Computed values

We ran PET-MAD on Sc₂Pt₃Si₅(101) (space group Ibam) and found that its adsorption energy of intact H₂S from a machine-learned potential, with geometries optimized by the same potential is -0.77 eV.